Q: What does r2SCAN meta-GGA give for Cu diffusion along the Σ13 (510)[001] symmetric tilt grain boundary in fcc Al (remark: this method missed its lab check; may depend on the cell's width)?
A: The activation energy including any defect formation (along [1-50]) is 1.69 eV, the activation energy in the easiest direction minus the bulk's is -0.90 eV and the activation energy in the easiest direction minus the bulk's, plus the segregation energy is -1.50 eV.

Task: estimate the r2SCAN meta-GGA result for Pd diffusion in bulk Ru (remark: this method missed its lab check).
Answer: activation energy including any defect formation 4.98 eV

Task: estimate the r2SCAN meta-GGA result for Co diffusion along the coincidence interface of Cu(111) with C-terminated 3C-SiC(-1-1-1) (matched at 13:9 surface cells, rotated by 13.9°, SiC strained by -1.4% and -1.4%) (remark: this method missed its lab check; an idealized interface).
Answer: activation energy including any defect formation (along [-101]) 1.34 eV, activation energy including any defect formation (along [1-21]) 1.34 eV, activation energy in the easiest direction minus the bulk's -0.64 eV and activation energy in the easiest direction minus the bulk's, plus the segregation energy -0.86 eV

Q: What does DFT (PBEsol) give for grain boundary diffusion of Ga along the Σ5 (210)[001] symmetric tilt grain boundary in fcc Cu (remark: the same calculation in r2SCAN missed its lab check)?
A: The activation energy including any defect formation (along [001]) is 0.81 eV and the activation energy including any defect formation (along [1-20]) is 0.81 eV.

Task: estimate the DFT (PBEsol) result for grain boundary diffusion of Pt along the Σ5 (210)[001] symmetric tilt grain boundary in fcc Rh (remark: the same calculation in r2SCAN missed its lab check).
Answer: activation energy including any defect formation (along [001]) 2.56 eV, activation energy including any defect formation (along [1-20]) 2.79 eV, activation energy in the easiest direction minus the bulk's -1.42 eV and activation energy in the easiest direction minus the bulk's, plus the segregation energy -1.71 eV

Q: What does DFT (PBEsol) give for P diffusion along the Σ3(112)[11̄0] symmetric tilt GB in bcc Mo (remark: the same calculation in r2SCAN missed its lab check)?
A: The activation energy including any defect formation (along [1-10]) is 3.30 eV, the activation energy including any defect formation (along [11-1]) is 3.59 eV, the activation energy in the easiest direction minus the bulk's is -0.60 eV and the activation energy in the easiest direction minus the bulk's, plus the segregation energy is -0.99 eV.

Task: estimate the RPBE result for grain boundary diffusion of Hf along the Σ5 (210)[001] symmetric tilt grain boundary in fcc Ir (remark: the same calculation in r2SCAN missed its lab check).
Answer: activation energy including any defect formation (along [001]) 2.81 eV and activation energy including any defect formation (along [1-20]) 3.40 eV

Q: What does RPBE give for Hf diffusion along the coincidence interface of Rh(111) with Ti-terminated TiN(111) (matched at 16:13 surface cells, rotated by 13.9°, TiN strained by -0.4% and -0.4%) (remark: the same calculation in r2SCAN missed its lab check; an idealized interface; metastable, as the host can rebuild around the defect)?
A: The activation energy including any defect formation (along [-101]) is 2.95 eV, the activation energy including any defect formation (along [1-21]) is 2.95 eV, the activation energy in the easiest direction minus the bulk's is -0.33 eV and the activation energy in the easiest direction minus the bulk's, plus the segregation energy is -0.32 eV.

Q: What does DFT (PBEsol) give for H diffusion along the coincidence interface of Mo(001) with TiN(001) (surface cell ratio 8:9, misorientation 45°, ε1 = -0.7% and ε2 = -0.7% in TiN) (remark: the same calculation in r2SCAN missed its lab check; an idealized interface)?
A: The activation energy including any defect formation (along [010]) is 0.56 eV, the activation energy including any defect formation (along [-100]) is 0.56 eV, the activation energy in the easiest direction minus the bulk's is 0.40 eV and the activation energy in the easiest direction minus the bulk's, plus the segregation energy is -0.43 eV.

Q: What does DFT (PBEsol) give for W self-diffusion along the Σ9 (221)[1-10] symmetric tilt grain boundary in bcc W (remark: the same calculation in r2SCAN missed its lab check)?
A: The activation energy including any defect formation (along [1-10]) is 1.57 eV and the activation energy including any defect formation (along [11-4]) is 2.67 eV.